{"compound": "Hf impurity in Ag at 750 °C and +1 GPa", "method": "VASP (PBE)", "remark": "positive pressure is hydrostatic tension", "solute's relaxation volume [Å³]": 2.10, "attempt frequency [THz]": 2.88, "activation energy of the solute's diffusion [eV]": 1.57, "log10 of the solute's D in cm²/s": -9.827}
{"compound": "dilute solid solution of antimony in silver at 265 °C", "method": "Our DFT code (LDA)", "solute's relaxation volume [Å³]": 7.70, "attempt frequency [THz]": 2.33, "activation energy of the solute's diffusion [eV]": 1.60, "log10 of the solute's D in cm²/s": -16.92}
{"compound": "Tl impurity in Cu at 300 °C and −0.5 GPa", "method": "DFT (PBEsol)", "remark": "positive pressure is hydrostatic tension", "solute's relaxation volume [Å³]": 11.5, "attempt frequency [THz]": 2.31}